Computed values

Ti3SiGe4 in P-43m (on the lattice of Sn3SiGe4) was studied in GGA-PBE, where its mean nearest-neighbour (NN) spacing equals 2.585 angstrom and its average Ti-site bond length (4 nearest neighbors) equals 2.649 angstrom. Within GGA-PBEsol, Zn4Mg3O7 in No. 44 ([010]–[100] shear strain: +1.5%) is found to have a mean nearest-neighbour (NN) spacing of 1.968 angstrom, a distance from magnesium to the closest atom in its first coordination shell of 1.962 angstrom and a maximum first-shell bond length around magnesium of 1.975 angstrom. Within GGA-PBE, ordered Ga0.6Al0.4N in No. 119 (+1.5% axial strain along [001] at fixed cross-section) is found to have a mean nearest-neighbour (NN) spacing of 1.947 angstrom, a distance from nitrogen to the closest atom in its first coordination shell of 1.920 angstrom and a maximum first-shell bond length around nitrogen of 1.979 angstrom. 6H-ZnS ((0001) plane strained biaxially by +1.6%, remaining dimensions unchanged) was studied in GGA-PBEsol, where its mean nearest-neighbour (NN) spacing equals 2.339 angstrom, its distance from zinc to the closest atom in its first coordination shell equals 2.337 angstrom and its maximum first-shell bond length around zinc equals 2.349 angstrom. HfZrTiN3 in C2/m (+1% biaxial strain in the (001) plane, other dimensions held) was studied in r²SCAN, where its mean nearest-neighbour (NN) spacing equals 2.203 angstrom, its distance from zirconium to the closest atom in its first coordination shell equals 2.254 angstrom and its maximum first-shell bond length around zirconium equals 2.305 angstrom. Within GGA-PBEsol, Nb2TiN3 in No. 123 ([110]–[001] shear strain: +3.38%) is found to have a mean nearest-neighbour (NN) spacing of 2.140 angstrom, a distance from titanium to the closest atom in its first coordination shell of 2.129 angstrom and a maximum first-shell bond length around titanium of 2.166 angstrom. Within GGA-PBEsol, AlGaMgO4 in No. 74 (-2.4% axial strain along [100] at fixed cross-section) is found to have a mean nearest-neighbour (NN) spacing of 1.927 angstrom, a distance from aluminum to the closest atom in its first coordination shell of 1.916 angstrom and a maximum first-shell bond length around aluminum of 1.919 angstrom. TiGeO4 in F-43m (at 6 GPa) was studied in r²SCAN (remark: doubtful: two programs disagree under PBEsol), where its mean nearest-neighbour (NN) spacing equals 1.717 angstrom. Ga2ScInO6 in R3 (-3% biaxial strain in the (0001) plane, other dimensions held) was studied in GGA-PBEsol, where its mean nearest-neighbour (NN) spacing equals 1.933 angstrom, its distance from gallium to the closest atom in its first coordination shell equals 1.903 angstrom and its maximum first-shell bond length around gallium equals 2.026 angstrom. AlGa2SbAs2 in No. 8 ((001) plane strained biaxially by +2%, remaining dimensions unchanged) was studied in r²SCAN, where its mean nearest-neighbour (NN) spacing equals 2.514 angstrom, its distance from aluminum to the closest atom in its first coordination shell equals 2.497 angstrom and its maximum first-shell bond length around aluminum equals 2.686 angstrom. NiAs-type SnCu in P63/mmc (-4.5% uniaxial strain along [0001], other dimensions held) was studied in GGA-PBEsol, where its mean nearest-neighbour (NN) spacing equals 2.517 angstrom, its distance from tin to the closest atom in its first coordination shell equals 2.661 angstrom and its maximum first-shell bond length around tin equals 2.661 angstrom. In2AlAs3 in Cc (+2% biaxial strain in the (010) plane, other dimensions held) was studied in GGA-PBEsol, where its mean nearest-neighbour (NN) spacing equals 2.547 angstrom, its distance from arsenic to the closest atom in its first coordination shell equals 2.486 angstrom and its maximum first-shell bond length around arsenic equals 2.690 angstrom. Within rev-vdW-DF2, Sc2B3N5 in No. 42 (in the unit cell of Al2B3N5) is found to have a mean nearest-neighbour (NN) spacing of 1.501 angstrom and an average Sc-site bond length (3 nearest neighbors) of 1.965 angstrom. Within GGA-PBEsol, a sheet of CdFeBr4 (on the lattice of MnFeBr4) is found to have a mean nearest-neighbour (NN) spacing of 2.605 angstrom, a thickness t measured between outermost atomic centres of 3.176 angstrom and an average Cd-site bond length (6 nearest neighbors) of 2.721 angstrom. Within GGA-PBEsol, MoZrLiNaO6 in No. 146 (in the unit cell of NaLiTiMoO6) is found to have a mean nearest-neighbour (NN) spacing of 1.952 angstrom and an average Zr-site bond length (3 nearest neighbors) of 1.976 angstrom. AlCu in No. 221 (in the unit cell of RhAl) was studied in LDA, where its mean nearest-neighbour (NN) spacing equals 2.561 angstrom and its average Cu-site bond length (8 nearest neighbors) equals 2.561 angstrom.